Computed values

Crystal  Case  Method  Remark  Ta 4f7/2 relative binding energy (substrate line set to zero) [eV]  Initial-state component of the Ta 4f7/2 binding energy shift with respect to the substrate line [eV]  Final-state contribution to the Ta 4f7/2 core-level shift relative to the substrate peak [eV]
uncovered, distorted (100) face of TaN in its cubic phase  surface Ta atom (bonded to 5 N, and to O of the adsorbate; 0.6 Å below the adsorbate-free surface's top heavy atom; one of 2 alike) beside intact adsorbed HCOOH, θ = 0.65 nm⁻²  r2SCAN ΔSCF on r2SCAN+rVV10 geometries  its lab check passed, but had no case like this; the thin slab distorts; the surface is metastable, as it has a lower form; the slab is probably too thin, so it may be 0.4 eV off; at best metastable, as a reacted form is lower  -0.15  -0.27  0.12